Simulation summary

ordered W0.5Mo0.5Te2 [No. 187], V_Te (q = 0) (next to 3 Mo), 24-atom cell, from the pure elements by rev-vdW-DF2 → defect formation energy 2.89 eV
HfWO5 [No. 51], V_W (q = 0), 28-atom cell, from the pure elements by DFT (PBE) → defect formation energy 16.22 eV
TiSnS2Se2 [P3m1], neutral Se vacancy (site 1 of 2), 24-atom cell, from the pure elements by MACE-MPA-0 (machine-learned potential) (remark: doubtful: it includes the strain energy of another functional's geometry) → defect formation energy 1.81 eV
InAlN2 [R-3m], neutral Li interstitial, under -0.5% of biaxial strain in the (0001) plane (on the ordered crystal's own axes), 28-atom cell, from the pure elements by DFT (PBEsol) (remark: doubtful) → defect formation energy 3.21 eV
La2O3 (lanthanum oxide) [No. 12], La_i (q = 0), under -2.4% of biaxial strain in the (10-10) plane, 30-atom cell, O-rich by r2SCAN meta-GGA → defect formation energy 14.73 eV
ordered W0.5Mo0.5Se2 [No. 187], W_Mo (q = 0), 24-atom cell, from the pure elements by optB86b-vdW (remark: doubtful: it includes the strain energy of another functional's geometry) → defect formation energy 0.39 eV
InGa3Al2N6 [No. 8], V_N (q = 0) (next to 2 Al and 2 Ga), 36-atom cell, from the pure elements by DFT (PBEsol) → defect formation energy 4.51 eV
Ni3RuSi8 [Pm-3m], neutral Si vacancy, 24-atom cell, from the pure elements by DFT (PBEsol) → defect formation energy 2.13 eV
ordered Mg0.25Zn0.75O [No. 38], Mg_Zn (q = 0) (site 1 of 2), 32-atom cell, from the pure elements by MACE-MPA-0 (machine-learned potential) → defect formation energy -2.37 eV
K2PdH4 [No. 139], V_K (q = 0), 35-atom cell, from the pure elements by DFT (PBE) (remark: doubtful: it includes the strain energy of another functional's geometry) → defect formation energy 1.07 eV
IrNi7Ge2Si6 [Pm], neutral Si interstitial, 32-atom cell, from the pure elements by r2SCAN meta-GGA (remark: doubtful: it includes the strain energy of another functional's geometry) → defect formation energy 2.31 eV
Sc2Ge2Te5 [No. 164], V_Sc (q = 0), 36-atom cell, from the pure elements by SevenNet-l3i5 (machine-learned potential) (remark: doubtful: it includes the strain energy of another functional's geometry) → defect formation energy 3.84 eV